DFT results

DD-RSH-CAM predicts that Mo on the Ge site in cristobalite-like germanium diselenide in I-42d has a distance from the Mo atom to its nearest neighbour, Se (charge +1) of 2.34 Å, a displacement of the Mo atom from the lattice site (charge +1) of 0.02 Å, a distance from the Mo atom to its nearest neighbour, Se (charge 0) of 2.40 Å, a displacement of the Mo atom from the lattice site (charge 0) of 0.01 Å, a distance from the Mo atom to its nearest neighbour, Se (charge -1) of 2.46 Å and a displacement of the Mo atom from the lattice site (charge -1) of 0.29 Å.